Simulation summary

Q: What does r2SCAN+rVV10 give for the band of the up-and-down vibration of H bonded to three Mo (mixed with the in-plane vibration of H bonded to three Mo; one mode per cell) at the reacting site after the step OMe* → H2C=O* + H* (earlier: OMe is adsorbed alone) on pristine Mo(110) slab (1.1 nm² cell) (remark: not checked against measurements; the product may have lower forms)?
A: The per-cell infrared absorption intensity for light polarized normal to the surface is 0.5 km/mol.

Task: estimate the DFT-PBEsol result for the band of the rock of CH2 bonded to C and N (mixed with the rock of CH3 bonded to C; 2 modes per cell) at the reacting site after the step O-H* + SiMe3(NEt2) → O-SiMe2(NEt2)* + CH4 on amorphous SiO₂ with 4.1 OH/nm² (1.5 nm² cell) (remark: not checked against measurements; one small patch, and a learned potential made the glass; the product may have lower forms; rough, from few k-points).
Answer: in-plane IR intensity per cell (x + y) 23 km/mol